Simulation summary

1. NiSi2 [Fm-3m], off-center O on Ni's site: LAK + defect scattering theory (remark: not checked against measurements; the real crystal may never be dilute in its defects) residual resistivity per atomic percent in the dilute limit 37.4 μΩ cm per at.%
2. bare NiSi(010), in the setting Pnma, whose b is the shortest axis, surface Si atom (bonded to 4 Ni and Si, and to Pt of the adsorbate; 0.3 Å above the adsorbate-free surface's top heavy atom) beside reacted Pt(MeCp)Me3 (split into C8H13Pt (on Si) and CH3 (on Si)), coverage 0.89 per nm²: PBEsol ΔSCF on r²SCAN+rVV10 geometries (remark: its lab check passed, but had no case like this; the thin slab distorts; the surface is metastable, as it has a lower form; other products may be lower) E_B(Si 2p3/2) (E_F = 0, calibrated to one experimental line) 99.62 eV, Si 2p3/2 binding energy shift relative to the substrate peak -0.15 eV
3. amorphous In-Ga-Zn oxide (In:Ga:Zn = 2:1:1), Ga atom (bonded to 4 O at 1.87 Å), defect-free, quenched sample 7: HSE06 on r²SCAN geometries (remark: such values missed their lab check; a learned potential made the glass) ⁷¹Ga C_Q 14.7 MHz
4. thermal ALD of Al3Ti on Al-terminated Al3Ti(110) from TiCpCl3, then Al(CH3)3, doses: 10 Pa for 2 s then 100 Pa for 10 s, with 5 s purges: a mean-field microkinetic model on RPBE//rev-vdW-DF2 (worse than guessing on published processes) (remark: this model missed its lab check; the model has no sink for the precursor's carbon, so any that stays limits growth; saturation is unsure, as dense layers rebuild the surface; no growth of Al3Ti, with solid TiC favoured; that may be false, as this functional puts deposition too far uphill) net Al loading per cycle at T = 100 °C 0.00 atoms/nm², net Ti loading per cycle at T = 100 °C 0.00 atoms/nm², net Al loading per cycle at T = 200 °C 0.00 atoms/nm², net Ti loading per cycle at T = 200 °C 0.00 atoms/nm²
5. amorphous SiO2 with 4.1 OH per nm², reaction O-H* + Ru(PhEt)(Et-chd) → O-Ru(Et-chd)(PhEt·H)* (Ru(PhEt)(Et-chd) = (1-ethyl-1,4-cyclohexadiene)(ethylbenzene)ruthenium), 1.45 nm² cell: HSE06-D3(BJ)//r²SCAN+rVV10 (remark: r2SCAN+rVV10 missed its lab check on barriers; a lower path may exist; an approximate top, which may be no true saddle; one patch of a glass that a learned potential made; the slab has a lower form) transition-state energy referenced to the reactants at infinite separation 0.01 eV
6. the Σ15 (5-12)[11-2] symmetric tilt grain boundary in diamond-cubic Si: PBEsol (remark: not checked against measurements; may depend on the cell's size) excess energy of the grain boundary per unit area 0.698 J m-2
7. gas-phase DEA channel B(SiH3)3 + e⁻ → B(SiH3)2 + SiH3⁻: r²SCAN-D4//ωB97X-D3(BJ) (remark: not checked against measurements) thermodynamic energy threshold E_thr at 0 K 1.98 eV
8. (3-aminopropyl)triethoxysilane adsorbed on hydroxylated monoclinic ZrO2(-111), with 4.5 bridging OH per nm², adsorbed without dissociation, 0.75/nm²: r²SCAN+rVV10 (remark: a bond of the surface opens) surface deformation energy 0.44 eV, E(adsorbate in adsorbed geometry) − E(relaxed free adsorbate) 0.11 eV, adsorbate-slab interaction energy, excluding deformation energies -2.71 eV, nonlocal dispersion contribution to the adsorption energy -0.69 eV
9. triclinic ordered Hf0.5Zr0.5O2 [P-1, no. 2], Al-for-Zr substitution, ordered alloy: DD-RSH-CAM shortest Al–O bond length, q = +1 1.80 Å, distance of the Al atom from the lattice site, charge +1 0.48 Å, shortest Al–O bond length, q = -1 1.86 Å, distance of the Al atom from the lattice site, charge -1 0.24 Å
10. fourth intermediate in the aqueous cleavage of the Si-N bond of SiH(NH2)2-NHSiH3 (a cluster model of hydrogen-rich nitride or polysilazane) by HF, 3 further explicit waters, etchant at 1 mol/L, associative path; at this point: adduct: ωB97M-V/SMD//B3LYP-D4 WBI of the Si–N bond to the leaving group 0.47, IAO net charge q(Si) of the central atom 1.57 e, IAO charge on the leaving N -0.98 e
11. Cu2Al3 [P-3m1], off-center N on Cu's site: r2SCAN (remark: not checked against measurements) E_f − E_f,min for N sites, Cu-rich limit bounded by zero native defect formation energy 0.00 eV, E_f − E_f,min for N sites, Al-rich limit bounded by zero native defect formation energy 0.00 eV, relative formation energy of N (most stable site = 0) at chemical potentials midway between the two limits 0.00 eV
12. elementary step CH3CH* + * → CH3C* + H* on RuAl(100) with Al termination: rev-vdW-DF2 r(C···H) of the scissile bond in the transition structure 1.93 Å, magnitude of the TS imaginary frequency with the slab atoms held fixed 590 1/cm, net atomic Bader charges summed over the adsorbate in the transition state -1.73 e, ZPE(TS) − ZPE(reactant state) -0.14 eV
13. m-HfO2, H interstitial complexed with an Al-for-Hf substitution, net charge -2 e: r2SCAN 2-atom average QTAIM charge for the higher-valued of 2 kinds of O site 2.8 Å from the defect centre -1.33 e, QTAIM charge of a single O atom 2.9 Å away from the defect centre -1.37 e, QTAIM charge of a single O atom 3.5 Å away from the defect centre -1.42 e, O Bader charge averaged over 2 atoms of the type with the lower signed value among 2 types 3.7 Å from the defect center -1.38 e, net Bader charge of one oxygen atom located 3.7 Å from the center of the defect, for the higher-valued of 2 kinds of site there -1.29 e, QTAIM charge of a single Hf atom 3.8 Å away from the defect centre 2.60 e
14. AlSb, C-for-Sb substitution, defects of charge -1 at 1×10²⁰ cm⁻³, 300 K, single-mode relaxation time approximation, no scattering by free electrons or holes: HSE06 (partly with r²SCAN force constants) + T-matrix and Boltzmann transport (remark: the same calculation in r2SCAN missed its lab check on dopants that give free carriers; the defect's scattering is probably a little low) frequency below which phonons contribute 50% of κ_L 1.1 THz, MFP below which phonons contribute 50% of the lattice thermal conductivity 620 nm
15. solution reaction H2O + Zr(OH)3(OHf(OH)3) → Hf(OH)4 + Zr(OH)4 (solvent: water), 1 M in pure H2O, no dissociation, no explicit solvent waters: DLPNO-CCSD(T)/CBS//B3LYP-D4 plus ωB97M-V/SMD solvation (remark: checked against only a few measurements) Gibbs free energy change for the reaction at 25 °C 12.4 kJ mol⁻¹
16. calcium- and tin-codoped wurtzite AlN, with 12.5% and 12.5% of cation sites occupied, respectively, fully relaxed, single Al36Ca6Sn6N48 SQS: r²SCAN+rVV10 effective number of nearest neighbors of Al 3.9, mean bond length of aluminum atoms 1.903 Å, effective number of nearest neighbors of Sn 4.0, mean bond length of tin atoms 2.061 Å, effective number of nearest neighbors of Ca 4.0, mean bond length of calcium atoms 2.257 Å